Computed values

With Boltzmann equation in the hybrid HSE06, we obtain for kesterite ZnAg₂GeS₄ (space group I-4, #82) (temperature: 300) a mean lattice thermal conductivity at 300 K by the Boltzmann equation in HSE06 of 1.11 W/(m K), a lattice thermal conductivity in its worst direction at 300 K by the Boltzmann equation in HSE06 of 1.02 W/(m K), a ratio of the best direction's lattice thermal conductivity to the worst's at 300 K by the Boltzmann equation in HSE06 of 1.14, a mean width of the phonons, as a share of their frequency, at 300 K by the Boltzmann equation in HSE06 of 3.96 % and a share of the lattice thermal conductivity that is tunnelling between modes at 300 K by the Boltzmann equation in HSE06 of 10.21 %.